First-principles data

* As$_4$BeGa$_2$Sn (Pmn2$_1$): r2SCAN meta-GGA magnetic moment 0.00 μB per atom
* Nd3AsSe3 (R3c): r2SCAN+rVV10 crystal density 7.00 g/cm^3, energy above the convex hull of competing phases 5 meV atom⁻¹